First-principles data

Formula; Symmetry; Functional; Remark; Highest zone-center phonon frequency [cm⁻¹]
Hf5PtZn4; P4/mmm, tetragonal; PET-OMat-S (machine-learned potential); without LO-TO splitting; 165